Simulation summary

Compound & Functional & Ground-state spin multiplicity \\
\hline
gaseous W(CH3CH2O)Br4 & ωB97M-V//ωB97X-D3(BJ) & 2 \\